crystal & system & theory & remark & segregation energy from a substitutional site in bulk Cu (negative if bound) [eV] \\
\hline
Re at the Cu(111)/TiN(111) coincidence interface with Ti-terminated TiN & solute replacing the most open Cu atom, one per 0.66 nm², 4:3 surface-cell coincidence, 30° rotation, strain on TiN -2.4% and -2.4% & r2SCAN & not checked against measurements; an idealized interface, with no sites tried inside the TiN & -1.17 \\
Ru at the Σ17 (410)[001] symmetric tilt grain boundary in fcc Cu & substituting for Cu 2.7 Å from the boundary plane, one solute atom per 0.79 nm² & r2SCAN & this method missed its lab check & 0.06 \\
Co at the Cu(111)/Al-terminated wurtzite AlN(0001) coincidence interface & most compressed Cu site, solute density 1/0.72 nm⁻², coincidence cell 13:9, twist 13.9°, ε(AlN) = -2.2%, -2.2% & r2SCAN & not checked against measurements; an idealized interface, with no sites tried inside the AlN & 0.01 \\